First-principles data

RPBE//rev-vdW-DF2 predicts that the reaction Al(CH3)3* → Al(CH3)2* + CH3* on Al/Ni-terminated NiAl(110) precovered with 0.6 iPr-amd per nm² (1.64 nm² cell, iPr-amd: N,N'-diisopropylacetamidinate) has a forward barrier E_a,fwd, referenced to the adsorbed reactant of 0.34 eV and a TS energy vs. gas-phase reactant of 0.41 eV.

LAK on r²SCAN geometries gives a Ga atom (bonded to 3 O and 1 H; to 4 O without the defect; 1.78 Å from the defect) at an O vacancy holding one H (charge +1; as H on metal; the missing O was bonded to 2 Ga and 2 Zn; nearest metals Ga at 1.8 Å, Ga at 1.9 Å, Zn at 2.6 Å, Zn at 3.3 Å and Zn at 3.6 Å) in amorphous InGaZnO4 of low density (5.24 g/cm³) (remark: such values missed their lab check; a learned potential made the glass) a ⁷¹Ga NMR quadrupolar coupling parameter C_Q of 28.5 MHz.

RPBE gives Mo-vacancy-assisted migration of Mo-site Zr in molybdenum (Im-3m, No. 229) (path: the lowest for long-range travel) (remark: the same calculation in PBEsol missed its lab check) a volume of migration, defined as +∂E_m/∂p of 0.2 Å^3, a dE_m/dε for in-plane biaxial strain, (110) plane (ε > 0 in tension, min. over orientations) of -43 meV/%, a highest slope of migration energy vs. tensile biaxial strain in the (110) plane among hop orientations of 49 meV/%, a (∂E_m/∂ε)_min over orientations, uniaxial stress along [100], tension positive of -6 meV/% and a maximum strain derivative of the migration barrier over orientations, uniaxial stress along [100] (tensile strain positive) of 7 meV/%.

LAK on r²SCAN geometries gives an O atom (bonded to 1 In and 2 Ga; 3.56 Å from the defect) at an O vacancy holding two H (charge +2; as one H on metal and a hydroxyl; the missing O was bonded to 3 Ga; nearest metals Ga at 1.8 Å, Ga at 2.4 Å, Ga at 2.8 Å, Ga at 2.9 Å and Ga at 3.1 Å) in amorphous 1:4:1 indium-gallium-zinc oxide (remark: such values missed their lab check; a learned potential made the glass) a C_Q(¹⁷O) of 3.31 MHz.

ωB97M(2)//PBE0-D3(BJ) gives the gas-phase reaction NbF5 → NbF4 + F (remark: not checked against measurements) a heat of reaction, ΔH, at 298 K of 515.5 kJ/mol.

a collision-limit estimate on ωB97M(2)//PBE0-D3(BJ) with Lindemann falloff predicts that the gas-phase reaction H2O → OH + H (remark: not checked against measurements) has a log k upper limit (base 10, k in s⁻¹) at 300 °C and 100 Pa N2 of -36.3.

r²SCAN+rVV10 gives initially clean GaN(10-10) with 1.0 adsorbed HCl molecules per nm² (0.99 nm² supercell) (remark: from a provisional projection) an initial mean ICOHP of intact Ga–N backbonds, surface Ga later bonded to 1 added Cl of -6.69 eV and a mean ICOHP of remaining gallium–nitrogen back bonds after the modification at surface Ga attached to 1 added Cl of -5.44 eV.

DFT-HSE06 predicts that Si in an interstitial position (Si_i) in wurtzite cadmium sulfide (P6_3mc, No. 186) (remark: a further charge may be stable; a lower state may be missing; this method missed its lab check) has a minimum stable charge q_min of 0.00 e.